First-principles data

r2SCAN+rVV10 predicts that Bi2MoO5 [P21/c] has a formation energy of -1.7 eV/atom.
r2SCAN+rVV10 gives tetragonal Ca₂CdO₃ [I4/mmm] a magnetic moment of 0.0 μB/atom.
DFT-r2SCAN predicts that orthorhombic SrCoPdP₂ [Cmme] has a formation energy of -0.8 eV/atom.
DFT-HSE06 gives hexagonal Li₂BaSiO₄ (lithium barium orthosilicate) [P6₃cm] a calculated least direct gap of 6.31 eV, a density of 4.02 g/cm³ and an energy above competing phases of -11 meV/atom.